Formula & Space group & Case & Theory & Remark & Result \\
\hline
Si(111) slab with H surface coverage of 15.6 atoms per square nanometre, built from the bare (2×2) surface with adatoms and rest atoms & - & reaction 1/2 H2(g) → H(surface), 1.53 nm² cell & r2SCAN+rVV10 & this method missed its lab check on metals; a rebuilt layer, which a real surface needn't reach & mean reaction energy between zero coverage and this coverage -0.51 eV; avg. reaction energy, initial coverage 11.7 nm⁻², final coverage as stated 0.13 eV \\
W & Im$\bar{3}$m & Be replacing W at the peak of the γ-surface path for a 1/2[11$\bar{1}$] displacement on (112) & RPBE on r2SCAN geometries & not checked against measurements; the reference site may not be converged & segregation energy at the site closest to the fault plane (negative = bound) -0.925 eV \\